Calculations on the recoil ejection of HfCl4 from the surface of rearranged form of bare monoclinic HfO2(001), then modified (O replaced by 2 Cl: 5.7 per nm²) (kick along the outward normal to the group HfCl4 as a whole with ligands that it shared with its neighbours, which has 2 Hf-O and 3 Cl-Hf bonds to the surface and whose Hf lies 2.26 Å below the highest atom, 1.06 nm² cell at 0 K, one trajectory after a recoil of 6.713 eV) with r2SCAN molecular dynamics (remark: may be off, as the trajectory didn't conserve energy well) yield a spin magnetic moment within the atom-centered spheres of the HfCl₄ at 806.02 fs into the trajectory of 0.00 μB, a spin magnetic moment within the atom-centered spheres of the HfCl₄ at 893.02 fs into the trajectory of 0.00 μB, a spin magnetic moment within the atom-centered spheres of the HfCl₄ at 980.01 fs into the trajectory of 0.00 μB and a spin magnetic moment within the atom-centered spheres of the HfCl₄ at 1064.01 fs into the trajectory of 0.00 μB.